transition-state theory on optB88-vdW//r2SCAN+rVV10 gives the reaction O-H* + SiMe2(NMe2)2 → O-SiMe2(NMe2)* + HNMe2 (SiMe2(NMe2)2 = bis(dimethylamino)dimethylsilane) on TiN(111) + 1 ML O (next-layer N sites) + 1/3 ML H (on O) (supercell area 0.93 nm², p_gas = 10 Pa) (remark: r2SCAN+rVV10 missed its lab check on sticking probabilities; from a constrained structure, not a true saddle; with estimated vibrations) a log10(net TOF / s⁻¹) at 150 °C, without competing reactions of -5.7, a log10(net TOF / s⁻¹) at 250 °C, without competing reactions of -4.4, a log10(net TOF / s⁻¹) at 350 °C, without competing reactions of -3.9 and a log10(net TOF / s⁻¹) at 450 °C, without competing reactions of -3.6.